{"formula": "2H-cuprous aluminate", "expt.": "CuAlO2 (delafossite, R-3m): thermal conductivity 3.5 W/(m K) (298 K, bulk material)", "xc": "Slack's formula on r2SCAN's elastic constants", "phonon thermal conductivity at T = 300 K (Slack model) [W/(m·K)]": 13.4}
{"formula": "antiperovskite Sr3PbO", "sg": "Pm-3m", "xc": "DFT-r2SCAN", "crystallographic density D_x [g/cm³]": 5.85, "energy relative to the most stable decomposition products [meV per atom]": -46, "cohesive energy E_c [eV/atom]": 3.88}